Calculated properties

K5Li2Te2 (P4/nmm) (compare: mixture) was studied in LDA, where its V0 (LDA) equals 39.42 Å3/atom and its E_f (LDA) equals -0.735 eV/atom. NdCa₃O₄ (Pm3̄m) (compare: mixture) was studied in LDA (remark: 4f levels left out), where its V0 (LDA) equals 13.66 Å3/atom and its E_f (LDA) equals -3.230 eV/atom. La₂Ge (I4/mmm) (compare: elements) was studied in LDA, where its V0 (LDA) equals 27.79 Å3/atom, its E_f (LDA) equals -0.621 eV/atom and its LDA max. site moment equals 0.00 μB.